crystal	space group	functional	result
SrCa₄Al₅Sn	#187	DFT-r2SCAN	Al–Al nearest-neighbor distance 2.68 angstrom; distance between the nearest strontium and aluminum atoms 3.17 angstrom; distance between the nearest strontium and tin atoms 3.24 angstrom; distance between the nearest calcium and aluminum atoms 3.25 angstrom
C₂₃H₂₇BrO₄	#1	r2SCAN+rVV10	distance between the nearest carbon and hydrogen atoms 1.08 angstrom; distance between the nearest carbon and oxygen atoms 1.21 angstrom; C–C nearest-neighbor distance 1.34 angstrom; distance between the nearest carbon and bromine atoms 1.90 angstrom
Ni3Ge	P63/mmc	DFT-r2SCAN	Ni–Ni nearest-neighbor distance 2.48 angstrom; distance between the nearest nickel and germanium atoms 2.49 angstrom
CsCaAsI₆	#149	r2SCAN+rVV10	distance between the nearest arsenic and iodine atoms 2.88 angstrom; distance between the nearest calcium and iodine atoms 3.10 angstrom; distance between the nearest cesium and iodine atoms 3.77 angstrom
ordered Sr₀.₅Ca₀.₅GaSn	#194	DFT-r2SCAN	distance between the nearest gallium and tin atoms 2.76 angstrom; distance between the nearest calcium and gallium atoms 2.99 angstrom; distance between the nearest strontium and tin atoms 3.42 angstrom
NiSeO₂	#1	r2SCAN+U	distance between the nearest selenium and oxygen atoms 1.67 angstrom; distance between the nearest nickel and oxygen atoms 1.94 angstrom
SrAg4Zn2	I4/mmm	DFT-r2SCAN	Zn–Zn nearest-neighbor distance 2.67 angstrom; Ag–Ag nearest-neighbor distance 2.77 angstrom; distance between the nearest strontium and silver atoms 3.06 angstrom
FrFeF₆	#166	r2SCAN+U	distance between the nearest iron and fluorine atoms 1.76 angstrom; distance between the nearest francium and fluorine atoms 3.16 angstrom
La₂ZnAl₇	#115	DFT-r2SCAN	Al–Al nearest-neighbor distance 2.56 angstrom; distance between the nearest zinc and aluminum atoms 2.61 angstrom; distance between the nearest lanthanum and aluminum atoms 3.33 angstrom
alpha-Li₅AlO₄	-	DFT-r2SCAN	distance between the nearest aluminum and oxygen atoms 1.76 angstrom; distance between the nearest lithium and oxygen atoms 1.90 angstrom
KNaSrCl4	Imma	r2SCAN+rVV10	distance between the nearest sodium and chlorine atoms 2.74 angstrom; distance between the nearest strontium and chlorine atoms 2.84 angstrom; distance between the nearest potassium and chlorine atoms 2.99 angstrom
Sr₂PdAgN	#123	DFT-r2SCAN	distance between the nearest palladium and nitrogen atoms 2.00 angstrom; distance between the nearest strontium and nitrogen atoms 2.65 angstrom; distance between the nearest strontium and silver atoms 3.32 angstrom